A tungsten atom occupying a niobium lattice site (W_Nb) in SbNbS4 (#187) (1 out of 4) was studied in PBE+D3(BJ), where its ΔE_sub equals 0.96 eV.
The (11-20) surface of HfWN2 (P-6m2) (5.5 Å film) was studied in LDA (remark: doubtful: it includes the strain energy of another functional's geometry), where its specific surface energy equals 1.26 J m-2.
A (10-10)-oriented slab of ZnS (ca. 10 Å thick, outermost sulfur exchanged for tellurium) was studied in PBE, where its mean nearest-neighbor separation equals 2.375 Å, its vertical distance between the top and bottom atoms equals 9.174 Å and its distance from a substituted site to the nearest host atom in the film equals 2.520 Å.
TlPb (#166) was studied in PBEsol, where its calculated band gap E_g equals 0.00 eV.
Within PBEsol, Ti2NbTaAl8 (#8) is found to have a density of states N(E) averaged over approximately E_F ± 0.4 eV of 0.438 states/eV per atom and a ΔH_mix relative to Ti3TaAl8 (Cm) and Nb3TaAl8 (Cm) of -2.143 meV per atom.
Within AM05, a neutral O vacancy (4-fold site) in monoclinic HfO2 (P21/c) (24-atom cell, Hf-rich) (remark: doubtful: it includes the strain energy of another functional's geometry) is found to have a formation energy E_f of 1.09 eV.
Within rSCAN, the (1 1 0) face of NbP (#109) (3.5 Å thick film) (remark: doubtful: it includes the strain energy of another functional's geometry) is found to have a specific surface energy of 2.20 J m-2.
A neutral yttrium-on-scandium antisite defect (Y_Sc) (site 1 of 3) in YSc3AlN5 (#8) (30-atom cell, chemical potentials of the pure elements) was studied in TPSS (remark: doubtful: it includes the strain energy of another functional's geometry), where its formation energy E_f equals 1.02 eV.
An ultrathin sheet of NbWS2Se2 (#8) (1L) was studied in PBE+D3(BJ) (remark: doubtful), where its work function equals 5.76 eV.
Within r²SCAN+rVV10, HfSn3Se8 (#166) (remark: doubtful) is found to have a density of states N(E) averaged over approximately E_F ± 0.4 eV of 0.116 states/eV per atom.
Within PBE, the (0 1 0) face of TaNbAl6 (#12) (7.7 Å thick film) is found to have a work function of 4.06 eV.
Within PBE, the (0 1 0) face of Al2Cu (#63) (17.5 Å thick film) is found to have a density of states N(E) averaged over approximately E_F ± 0.2 eV of 0.348 states/eV per atom.